DFT results

Q: What does DFT-HSE06 give for SrMgSeTe (11-20) (space group R3m) (t_film = 6.5 Å)?
A: The E_vac − E_CBM is 2.27 eV.

Task: estimate the vdW-DF-cx result for Sc5InN6 (space group C2/m).
Answer: E_f -1.99 eV per atom

Q: What does DFT-PBEsol give for PdNiGe2 (space group Pmc2_1)?
A: The atomic volume is 14.5 Å^3/atom.

Q: What does DFT (LDA) give for a nitrogen atom occupying a carbon lattice site (site 2 of 6) in TiSiC2 (space group P3m1) (on 1 of 24 sublattice sites)?
A: The calculated largest spacing between adjacent energy levels near the Fermi level is 0.930 eV and the calculated energy gap between occupied and unoccupied states is 0.000 eV.

Task: estimate the DFT-PBEsol result for a neutral silicon vacancy defect (next to 2 Ni, 4 Pt and 2 Si) in ordered PtNiGe0.5Si1.5 (space group Pm) (supercell size: 32 atoms, reference: pure elements).
Answer: defect formation energy 1.97 eV

In experiments on InGaZnO4 (R-3m), the band gap is 3.5 eV (single crystal).
Q: What does HSE06@PBE give for IGZO (space group R3m)?
A: The calculated largest spacing between adjacent energy levels near the Fermi level is 3.067 eV and the calculated energy gap between occupied and unoccupied states is 3.067 eV.

Q: What does DFT-PBE give for a slab model of the (0001) surface of thallium metal (thickness ~14 Å, Al replacing the outermost Tl atoms)?
A: The mean density of states in a window of roughly ±0.2 eV centred on EF is 0.480 states/eV per atom.

Q: What does DFT (LDA) give for neutral antisite hafnium on the silicon sublattice (site 2 of 2) in ordered Hf0.5Zr0.5SiO4 (space group I-4m2) (36-atom simulation cell)?
A: The calculated largest spacing between adjacent energy levels near the Fermi level is 4.688 eV and the calculated energy gap between occupied and unoccupied states is 4.688 eV.

Task: estimate the DFT-r2SCAN result for Li6AsPO8 (space group Pm).
Answer: E_f -2.34 eV per atom

Task: estimate the DFT (LDA) result for Zr4WC5 (space group R-3m).
Answer: mean density of states in a window of roughly ±0.4 eV centred on EF 0.248 states/eV per atom

Task: estimate the DFT (LDA) result for PdAuSn2 (11-20) (space group P-3m1) (t_film = 4.2 Å) (remark: doubtful).
Answer: mean density of states in a window of roughly ±0.2 eV centred on EF 0.352 states/eV per atom

Task: estimate the PBE+D3(BJ) result for a 2D sheet of BiSbTe3 (space group C2/m) (1-layer-thick film).
Answer: E_f -0.09 eV per atom

Q: What does DFT (LDA) give for the (10-10) surface of LiC6 (space group P6/mmm) (14.9 Å film)?
A: The workfunction is 5.73 eV.

Q: What does DFT-PBE give for TiGeSi (001) (space group C2/c) (t_film = 4.4 Å)?
A: The γ_surf is 1.53 J/m^2.

Q: What does PBE+D3 give for ordered In0.5Ga0.5As (space group Pmc2_1)?
A: The atomic volume is 26.3 Å^3/atom.

Task: estimate the r²SCAN+rVV10 result for the neutral hydrogen interstitial in TaMoSe2Te2 (space group P3m1) (24-atom simulation cell).
Answer: mean density of states in a window of roughly ±0.4 eV centred on EF 0.264 states/eV per atom

Q: What does DFT-PBE give for fluorite cadmium(II) fluoride (space group Fm-3m)?
A: The reciprocal of the direction-averaged inverse hole effective mass is 2.789 m₀.

Q: What does DFT-PBE give for chalcopyrite zinc tin arsenide (110) (t_film = 6.2 Å)?
A: The E_vac − E_CBM is 4.83 eV.

Task: estimate the r²SCAN+rVV10 result for titanium monosilicide (100) (space group Cmmm) (t_film = 7.2 Å).
Answer: mean density of states in a window of roughly ±0.2 eV centred on EF 0.620 states/eV per atom

Task: estimate the r²SCAN+rVV10 result for ullmannite-type PdSbS (space group P2_13).
Answer: mean density of states in a window of roughly ±0.4 eV centred on EF 0.379 states/eV per atom

Q: What does DFT-r2SCAN give for potassium hexachloropalladate (111) (space group Fm-3m) (t_film = 5.7 Å) (remark: doubtful: it includes the strain energy of another functional's geometry)?
A: The γ_surf is 0.10 J/m^2.

Q: What does DFT-PBEsol give for Sc substituting for Ta in TiTaW2 (space group Pmmm) (1 in 8)?
A: The lattice parameter a is 3.172 Å, the b-axis length is 4.496 Å, the lattice parameter c is 4.524 Å, the average distance from the dopant site to its 8 nearest neighbors is 2.786 Å and the change in average atomic volume is 0.409 %.

Task: estimate the r²SCAN+rVV10+SOC result for HfZrTi2N4 (space group Pmmm).
Answer: mean density of states in a window of roughly ±0.4 eV centred on EF 0.398 states/eV per atom

Task: estimate the DFT-r2SCAN result for the neutral copper interstitial in lead(II) chloride (space group Fm-3m) (supercell of 24 atoms, under chlorine-rich conditions).
Answer: defect formation energy 2.39 eV